Computed values

Within PBE0-D3(BJ)//ωB97X-D3(BJ), Br atom elimination from InBr2 upon gas-phase electron capture to leave the InBr⁻ anion (remark: not checked against measurements) is found to have a thermochemical threshold energy at 0 K of 0.94 eV.

the gas-phase dissociative ionization e⁻ + GeMe3(SiCl3) → GeMe2(SiCl3) + CH3⁺ + 2 e⁻ was studied in B2GP-PLYP-D3(BJ)//ωB97X-D3(BJ) (remark: not checked against measurements), where its thermochemical threshold energy at 0 K equals 13.07 eV.

the gas-phase dissociative ionization e⁻ + SnH2(AsH3) → SnH2⁺ (as loosely held pieces) + AsH3 + 2 e⁻ was studied in r2SCAN-D4//ωB97X-D3(BJ) (remark: not checked against measurements), where its thermochemical threshold energy at 0 K equals 8.40 eV.

Within PBE0-D3(BJ)//ωB97X-D3(BJ), the gas-phase dissociative electron attachment e⁻ + GaMeF → GaF + CH3⁻ (remark: not checked against measurements) is found to have a thermochemical threshold energy at 0 K of 0.86 eV.

the gas-phase dissociative ionization e⁻ + NEt → C2H5⁺ + N + 2 e⁻ (parent molecule: ethylnitrene) was studied in B2GP-PLYP-D3(BJ)//ωB97X-D3(BJ) (remark: not checked against measurements), where its thermochemical threshold energy at 0 K equals 11.12 eV.

the gas-phase dissociative ionization e⁻ + ZnMeBr → ZnMe + Br⁺ + 2 e⁻ was studied in B2GP-PLYP-D3(BJ)//ωB97X-D3(BJ) (remark: not checked against measurements), where its thermochemical threshold energy at 0 K equals 15.75 eV.

Within ωB97M-V//ωB97X-D3(BJ), the gas-phase dissociative ionization e⁻ + MoCl4(PMe3) → MoCl3(PMe3) + Cl⁺ + 2 e⁻ (remark: not checked against measurements; a ground state's spin is unsure) is found to have a thermochemical threshold energy at 0 K of 16.28 eV.

Within r2SCAN-D4//ωB97X-D3(BJ), the gas-phase dissociative ionization e⁻ + WO2(NEtMe)2 → WO(NEtMe)2 + O⁺ + 2 e⁻ (remark: not checked against measurements) is found to have a thermochemical threshold energy at 0 K of 21.13 eV.

the gas-phase dissociative ionization e⁻ + In(NMe3) → In⁺ + NMe3 + 2 e⁻ was studied in r2SCAN-D4//ωB97X-D3(BJ) (remark: not checked against measurements), where its thermochemical threshold energy at 0 K equals 6.35 eV.

Within ωB97M-V//ωB97X-D3(BJ), the gas-phase dissociative ionization e⁻ + Ga(dmae) → Ga⁺ + dmae + 2 e⁻ (dmae: 2-dimethylaminoethoxo) (remark: not checked against measurements) is found to have a thermochemical threshold energy at 0 K of 10.30 eV.

Within ωB97M-V//ωB97X-D3(BJ), the gas-phase dissociative ionization e⁻ + RhCp(CO)(PMe3) → RhCp(CO)⁺ + PMe3 + 2 e⁻ (remark: not checked against measurements) is found to have a thermochemical threshold energy at 0 K of 9.21 eV.

the gas-phase DEA reaction NbFCl2 + e⁻ → NbCl2 + F⁻ was studied in ωB97M-V//ωB97X-D3(BJ) (remark: not checked against measurements), where its thermochemical threshold energy at 0 K equals 2.53 eV.

Within r2SCAN-D4//ωB97X-D3(BJ), the gas-phase EI fragmentation N2H2 + e⁻ → [NH]⁺ + NH + 2e⁻ (parent molecule: diazene) (remark: a ground state's spin is unsure) is found to have a thermochemical threshold energy at 0 K of 18.54 eV.

Within ωB97M-V//ωB97X-D3(BJ), the ionizing collision of an electron with a free SiBrI molecule producing SiI + Br⁺ + 2e (remark: not checked against measurements) is found to have a thermochemical threshold energy at 0 K of 15.33 eV.

the ionizing collision of an electron with a free ZnCl2(AsH3) molecule producing ZnCl(AsH3) + Cl⁺ + 2e was studied in CCSD(T)//ωB97X-D3(BJ) (remark: not checked against measurements), where its thermochemical threshold energy at 0 K equals 17.46 eV.

the gas-phase dissociative electron attachment e⁻ + 1-C6H12 → CH3CH2CH2CHCHCH2⁻ + H (parent molecule: 1-hexene) was studied in B2GP-PLYP-D3(BJ)//ωB97X-D3(BJ) (remark: not checked against measurements), where its thermochemical threshold energy at 0 K equals 2.99 eV.

Within B2GP-PLYP-D3(BJ)//ωB97X-D3(BJ), the gas-phase dissociative electron attachment e⁻ + Zr(MeCp)2(OMe) → Zr(MeCp)(OMe)⁻ + MeCp (remark: not checked against measurements; a ground state's spin is unsure; spin-contaminated) is found to have a thermochemical threshold energy at 0 K of 4.37 eV.

dissociative electron capture by BaI to give Ba + I⁻ in the gas phase was studied in B2GP-PLYP-D3(BJ)//ωB97X-D3(BJ) (remark: not checked against measurements; the neutral has a lower form), where its thermochemical threshold energy at 0 K equals 0.58 eV.

Within CCSD(T)//ωB97X-D3(BJ), the gas-phase dissociative ionization e⁻ + Sn(NH2) → Sn⁺ + NH2 + 2 e⁻ (remark: not checked against measurements) is found to have a thermochemical threshold energy at 0 K of 10.14 eV.

Within B2GP-PLYP-D3(BJ)//ωB97X-D3(BJ), F atom elimination from CH3CHF upon gas-phase electron capture to leave the CH3CH⁻ anion (parent molecule: 1-fluoroethyl radical) (remark: not checked against measurements) is found to have a thermochemical threshold energy at 0 K of 4.89 eV.

the gas-phase ion-pair formation e⁻ + InCl3(NH3) → InCl2(NH3)⁺ + Cl⁻ + e⁻ was studied in ωB97M-V//ωB97X-D3(BJ) (remark: not checked against measurements), where its thermochemical threshold energy at 0 K equals 7.41 eV.

Within ωB97M-V//ωB97X-D3(BJ), the reaction Mo(CO)5(PH3)(g) + e⁻ → Mo(CO)5⁻(g) + PH3⁺(g) + e⁻ (remark: not checked against measurements) is found to have a thermochemical threshold energy at 0 K of 9.44 eV.

the gas-phase dissociative ionization e⁻ + SnMe(NH2)2 → Sn(NH2)2 + CH3⁺ + 2 e⁻ was studied in CCSD(T)//ωB97X-D3(BJ) (remark: not checked against measurements), where its thermochemical threshold energy at 0 K equals 10.62 eV.

the ionizing collision of an electron with a free SbFBr2 molecule producing SbFBr + Br⁺ + 2e was studied in ωB97M-V//ωB97X-D3(BJ) (remark: not checked against measurements), where its thermochemical threshold energy at 0 K equals 14.49 eV.

Within B2GP-PLYP-D3(BJ)//ωB97X-D3(BJ), the gas-phase dissociative ionization e⁻ + CuCl(OH) → CuCl + OH⁺ + 2 e⁻ (remark: not checked against measurements; the double hybrid and the other functionals disagree) is found to have a thermochemical threshold energy at 0 K of 14.75 eV.

the gas-phase ion-pair formation e⁻ + Ru(cod)(CO)3 → Ru(cod)(CO)2⁻ + CO⁺ + e⁻ (cod: 1,5-cyclooctadiene) was studied in r2SCAN-D4//ωB97X-D3(BJ) (remark: not checked against measurements), where its thermochemical threshold energy at 0 K equals 14.13 eV.

Within B2GP-PLYP-D3(BJ)//ωB97X-D3(BJ), the C2H4⁺ + Ir(C2H4) + 2e⁻ fragmentation channel of gas-phase Ir(C2H4)2 under electron impact (remark: not checked against measurements) is found to have a thermochemical threshold energy at 0 K of 12.58 eV.

the gas-phase dissociative ionization e⁻ + iPrCpH → C5H5 (SMILES [C]1=CC=CC1) + iPr⁺ + 2 e⁻ (parent molecule: 1-isopropylcyclopentadiene) was studied in PBE0-D3(BJ)//ωB97X-D3(BJ), where its thermochemical threshold energy at 0 K equals 11.68 eV.

Within B2GP-PLYP-D3(BJ)//ωB97X-D3(BJ), Cl atom elimination from CoCl(CO) upon gas-phase electron capture to leave the Co(CO)⁻ anion (remark: not checked against measurements) is found to have a thermochemical threshold energy at 0 K of 4.10 eV.

Within CCSD(T)//ωB97X-D3(BJ), the gas-phase dissociative electron attachment e⁻ + SiHMe(OEt) → SiHMe + OEt⁻ (remark: not checked against measurements) is found to have a thermochemical threshold energy at 0 K of 2.12 eV.

the gas-phase electron-impact dissociative ionization e + WH5 → WH4⁺ + H + 2e was studied in r2SCAN-D4//ωB97X-D3(BJ) (remark: not checked against measurements), where its thermochemical threshold energy at 0 K equals 11.34 eV.

Within CCSD(T)//ωB97X-D3(BJ), Br atom elimination from GeBr3 upon gas-phase electron capture to leave the GeBr2⁻ anion (remark: not checked against measurements) is found to have a thermochemical threshold energy at 0 K of -0.22 eV.